When B₂NP (space group R3m, #160) is calculated with vdW-DF-cx, the computed minimum direct band gap is 1.463 eV.